First-principles data

Ge3Si5 in Cm, +3% biaxial strain in the (100) plane by r2SCAN meta-GGA -> longest distance from Si to its first shell of neighbours 2.488 Å, strain normal to the (100) plane -1.551 %
LiAg3H4F8 in R-3m, at 3 GPa by PET-MAD-S 1.6 (machine-learned potential) -> volume 11.7 Å³/atom
4H-carborundum, started as P63mc by DFT-LDA (remark: doubtful: it includes the strain energy of another functional's geometry) -> energy relative to the P3m1 structure -0.91 meV/atom
Ga4Al4N5P3 in Pm by MACE-MPA-0 (machine-learned potential) -> volume 14.2 Å³/atom
ZrTiO4 in C2/m by PET-OMat-S (machine-learned potential) -> lowest optical phonon at the zone centre (negative if imaginary) 105.4 cm⁻¹
Ga2AsSb in Pmm2, -2.4% biaxial strain in the (100) plane by DFT (PBE) -> lattice constant a 4.300 Å, lattice constant b 12.45 Å, lattice constant c 5.809 Å, density 5.385 g/cm³, mean distance to the nearest neighbour 2.516 Å, shortest distance from As to its first shell of neighbours 2.462 Å
ZrCuPb2 in P4/nmm by vdW-DF-cx -> density of states within about 0.2 eV of the Fermi level 0.533 states/eV per atom
TiMoIr3Co3 in P-4m2, -1% biaxial strain in the (001) plane by PET-MAD-S 1.6 (machine-learned potential) -> energy relative to the unstrained cell 3.726 meV/atom, mean in-plane stress, positive in tension -4.680 GPa
HfTiN in Cmmm, -3% biaxial strain in the (010) plane by PET-OMat-S (machine-learned potential) -> energy relative to the unstrained cell 32.48 meV/atom, mean in-plane stress, positive in tension -12.97 GPa
KLaHf2O6 in I-42m by r2SCAN meta-GGA (remark: doubtful) -> formation energy -3.63 eV/atom
Ti5Al2C3 MAX phase, +1% uniaxial strain along [0001], other dimensions held by PET-MAD-S 1.6 (machine-learned potential) -> energy relative to the unstrained cell 1.185 meV/atom, uniaxial stress, positive in tension 2.865 GPa
MoAg in P4/mmm, +2.4% biaxial strain in the (001) plane by DFT (PBEsol) (remark: doubtful) -> energy relative to the unstrained cell 18.50 meV/atom
Mg8Gd3CuZn6 in P-62m by PBE+U -> lattice constant a 10.13 Å, lattice constant c 4.150 Å
TiSiC2 in P3m1 by GLLB-SC -> electron effective mass 1.05 m_e
HfZr3Mo2N6 in P-3m1 by DFT-LDA -> density of states within about 0.4 eV of the Fermi level 0.420 states/eV per atom
BaMnS3 in P63/mmc, spins alternating (0001) planes by r2SCAN meta-GGA (remark: doubtful: it includes the strain energy of another functional's geometry) -> energy relative to the ferromagnetic start -25.06 meV per Mn atom